Simulation summary

Calculations on P2WO8 [Pnnm] with LDA (remark: doubtful: it includes the strain energy of another functional's geometry) yield a formation energy of -2.36 eV/atom.
With PBE+rVV10L, we obtain for SnWS4 [P-6m2] (remark: doubtful: it includes the strain energy of another functional's geometry) a formation energy of -0.43 eV/atom.
With RPBE, we obtain for Pt2CoNiSi8 [R3m] (remark: doubtful: it includes the strain energy of another functional's geometry) a formation energy of -0.36 eV/atom.
Calculations on Pb4Sn2P2O13 [Imm2] with PBE (remark: doubtful: it includes the strain energy of another functional's geometry) yield a formation energy of -1.41 eV/atom.
Calculations on LaTiSi [I4_1md] with LAK (remark: doubtful: it includes the strain energy of another functional's geometry) yield a formation energy of -0.21 eV/atom.
With LDA, we obtain for HfTaSi2 [P4/mmm] a formation energy of -0.33 eV/atom.
Calculations on NaRbAu2 [Fm-3m] with rev-vdW-DF2 yield a formation energy of -0.14 eV/atom.
Calculations on InAlAsSb [P3m1] with LDA yield a formation energy of -0.21 eV/atom.
Calculations on ZrTiGe2 [Pmmn] with PBE (remark: doubtful: it includes the strain energy of another functional's geometry) yield a formation energy of -0.53 eV/atom.
With LAK, we obtain for PdNi3Ge4 [Pm] (remark: doubtful: it includes the strain energy of another functional's geometry) a formation energy of -0.14 eV/atom.
Calculations on CdZnSnO4 [Imma] with LDA yield a formation energy of -1.68 eV/atom.
With PET-MAD-S 1.6 (machine-learned potential), we obtain for Li4SrSe2Br2 [P4/mmm] a formation energy of -1.70 eV/atom.